Calculated properties

Within DFT (PBEsol), the (110) facet of Ba4SrZn5 (P4/mmm, #123) (11.2 Å thin film) is found to have a density of electronic states g(E) within roughly 0.2 eV on either side of the Fermi level of 0.897 states/eV per atom.